Calculated properties

compound, symmetry, system, method, remark, result
monoclinic Cd₃Zn₃S₂Se₄, "Pm, no. 6", "+1.6% (001) biaxial strain, out-of-plane dimension fixed", Stillinger-Weber (force field), -, energy relative to the unstrained structure 6.161 meV/atom; average in-plane stress (tensile positive) 2.501 GPa
η2-AlCu, -, under biaxial strain of +2.25% in the (001) plane, PET-OMat-S (machine-learned potential), -, energy relative to the unstrained structure 8.855 meV/atom; average in-plane stress (tensile positive) 4.333 GPa
tetragonal Co₄Pd, "I4/mmm, no. 139", "+1.5% (100) biaxial strain, out-of-plane dimension fixed", MEAM (force field), -, energy relative to the unstrained structure 8.053 meV/atom; average in-plane stress (tensile positive) 6.978 GPa
merenskyite (palladium ditelluride), -, under biaxial strain of -3% in the (10-10) plane, DFT-HSE06, doubtful, energy relative to the unstrained structure 14.07 meV/atom